compound; space group; system; theory; remark; result
C22H12Se4; P-1; same cell size and shape as C22H12S4; rVV10; -; orientationally averaged effective hole mass (harmonic average) 1.738 mₑ
InAg6Al; P4/mmm; -; GAM; -; DOS within ~0.2 eV of EF 0.269 states/eV per atom
TiNiGe; P-62m; P = 5 GPa; DFT (r2SCAN); -; DOS within ~0.2 eV of EF 0.584 states/eV per atom
SiC; Cm; -; DFT (r2SCAN); -; mean C-site bond distance (CN = 4) 1.837 Å
NiAs-type IrSn; -; P = 3 GPa; r2SCAN+rVV10; -; "DOS within ~0.2 eV of EF 0.356 states/eV per atom; average Fermi velocity 8.531 10⁵ m/s"
In5Ga2N7; R3m; -; GFN1-xTB (tight binding); -; volume per atom 16 A^3/atom
HfHgS2; R-3m; -; M11-L; -; calculated energy band gap 0.0 eV
HfFe2B2; I4/mmm; +1.5% (001) biaxial strain, out-of-plane dimension fixed; DFT (PBEsol); -; mean in-plane stress σ∥ (positive = tensile) 9.153 GPa
Ge2Ga2Te5; P-3m1; biaxially strained by -1% in the (0001) plane; optB88-vdW; -; DOS within ~0.2 eV of EF 0.362 states/eV per atom
MnPt9Au2; P4/mmm; -; revTPSS; -; "DOS within ~0.4 eV of EF 0.916 states/eV per atom; DOS spin polarization near EF 5.28 %; maximum spin magnetic moment on a single atom 3.816 μB"
HfNiAgAl; F-43m; on the lattice of TiNiAgAl; DFT (PBEsol); -; total magnetic moment per atom 0.0 μB per atom
Pb2MgSn2Se5; R-3m; -; mBEEF; doubtful: it includes the strain energy of another functional's geometry; ΔHf -0.6 eV atom⁻¹
Ti2N2S; Cmc21; -2% uniaxial strain along [001]; DFT (r2SCAN); -; "energy difference ΔE with respect to the unstrained lattice 1.735 meV atom⁻¹; uniaxial stress σ (positive in tension) -1.468 GPa"
Nb2Pt2Se5Te3; P3m1; -; optB88-vdW; -; DOS within ~0.4 eV of EF 0.506 states/eV per atom
Ba4SbTe2I; Cmme; -; hybrid DFT (HSE06); -; ΔHf -1.8 eV atom⁻¹
GaBiO4; Cmmm; -; hybrid DFT (HSE06); doubtful: it includes the strain energy of another functional's geometry; ΔHf -1.2 eV atom⁻¹